bare Mo(110) surface, surface Mo atom (bonded to 10 Mo, and to Al of the adsorbate; 0.1 Å below the adsorbate-free surface's top heavy atom) beside intact adsorbed AlMe2(OiPr), coverage 0.89 per nm²
functional: r²SCAN on r²SCAN+rVV10 geometries
remark: at best metastable, as a reacted form is lower
ground-state Bader charge of Mo: -0.52 e
Mo Bader charge (core-hole state, incl. hole charge): -0.95 e